Computed values

formula & symmetry & case & theory & remark & ΔEf [eV/atom] & experiment \\
\hline
PbAlZn3Pt3 & Amm2, orthorhombic & - & MACE-MPA-0 (machine-learned potential) & doubtful: it relaxed to a cell whose proportions differ from the given one's by over 8% & -0.30 & - \\
Zn3CSe & P3m1, trigonal & - & MACE-MPA-0 (machine-learned potential) & - & 0.32 & - \\
SnPbSi2O8 & Pm & - & GGA-PBEsol & - & -1.91 & - \\
MoVN2 & R-3m, rhombohedral & - & GGA-PBE & doubtful & -0.50 & - \\
ErZnKH6 & P3m1, trigonal & - & MACE-MPA-0 (machine-learned potential) & not the ground state & -0.20 & - \\
alpha-PdBi2 & - & starting from the P-1 structure & PET-OMAD-S (machine-learned potential) & doubtful: it includes the strain energy of another functional's geometry & -0.27 & - \\
rutile hafnium oxide & P42/mnm, tetragonal & - & GGA-PBEsol & - & -3.67 & HfO2 (monoclinic, P21/c): formation enthalpy = -1140 kJ/mol (298 K) \\
Ga2NAs & Cm, monoclinic & - & r2SCAN+rVV10 & doubtful: it includes the strain energy of another functional's geometry & -0.27 & - \\